{"compound": "2H-Au", "system": "started as hcp", "method": "EAM (force field)", "ΔE vs. FCC [meV per atom]": 9.54}
{"compound": "VRu2Si", "space_group": "Fm-3m", "system": "at 5 GPa", "method": "LAK", "remark": "not the ground state", "near-Fermi-level density of states (DOS, window half-width ≈ 0.2 eV) [states/eV per atom]": 0.537, "average Fermi velocity [10⁵ m/s]": 2.166, "degree of spin polarisation around EF [%]": 99.74, "highest spin moment of any atom [Bohr magnetons]": 1.053}